Calculated properties

Crystal  Case  Functional  Remark  Al 2p3/2 chemical shift referenced to the substrate's own Al 2p3/2 line [eV]
amorphous Al$_2$O$_3$ with a surface fluorine density of 7.2 nm⁻²  surface Al atom (bonded to 3 O and F, and to Cl of the adsorbate; 1.4 Å below the adsorbate-free surface's top heavy atom) beside intact adsorbed BCl3, surface concentration Γ = 0.90 nm⁻²  PBEsol ΔSCF on r2SCAN+rVV10 geometries  its lab check passed, but had no case like this; one small patch, and a learned potential made the glass; the surface is metastable, as it has a lower form; partly dissociated, with a bond stretched by over 18%; at best metastable, as a reacted form is lower; a bond of the surface opens  0.40